At the PBEsol+D3 level, CaH2 (Fm-3m) (remark: doubtful: it includes the strain energy of another functional's geometry) shows an energy relative to the P63/mmc phase of 14.27 meV per atom.